Formula, Symmetry, Case, Theory, Remark, Result
ReTe2Cl12, P-1, +2.4% uniaxial strain along [001], r2SCAN+rVV10, -, magnetic moment 0.2 μ_B/atom
C2N2Se4, P2_1/c, -, r2SCAN+D3(BJ), doubtful: it includes the strain energy of another functional's geometry, ΔE_f 0.4 eV/atom
HgZnSeTe, P3m1, -, Stillinger-Weber (force field), -, bulk modulus 53 GPa
intermetallic Ru2Al2Co, R3m, at the lattice parameters of Ru2Rh2Co, PBEsol, -, average nearest-neighbor distance 2.541 Å; ⟨d⟩ from the Al site to its 12 NNs 2.673 Å
beryllium cadmium telluride BeCd3Te4, I-42m, strained +2.25% in shear between [100] and [001], HSE06, -, theoretical E_g^dir 1.961 eV; elastic strain energy 1.280 meV/atom; τ_shear 0.573 GPa
plutonium cobalt carbide PuCoC2, Amm2, (001)-plane biaxial strain: +1.5%, LDA, -, magnetic moment 1.2 μ_B/atom
Cd2GeSe4, P1, -, PBEsol, doubtful: it relaxed to a cell whose proportions differ from the given one's by over 8%, ΔE_f -0.4 eV/atom
hafnium tetrachloride, P2/c, (001)-plane biaxial strain: +1%, HSE06@PBE, -, theoretical E_g^dir 5.460 eV
LiSeAsO, Cm, -, r2SCAN, -, calculated density 3.891 g/cm3; average nearest-neighbor distance 1.953 Å; lattice parameter a 5.546 Å; b 5.442 Å; c 5.018 Å; conventional unit-cell parameter β 94.66 degrees
Sb2Ga2SSe5, P-3m1, "under uniaxial strain of +1% in the [11-20] direction, other dimensions fixed", r2SCAN+D3(BJ), -, electronic density of states near the Fermi level (within about 0.2 eV) 0.141 states/eV per atom; elastic strain energy 0.684 meV/atom; uniaxial tensile stress (negative in compression) 0.956 GPa
GeSeTe, -, "2D sheet, under an in-plane biaxial strain of -1%", vdW-DF-cx, without LO-TO splitting, highest-frequency Γ mode without LO–TO splitting 256 cm-1
CH3I, P2_1/c, -, PET-OMat-S+D3(BJ) (machine-learned potential), doubtful: it relaxed to a cell whose proportions differ from the given one's by over 8%, volume 16 Å^3/atom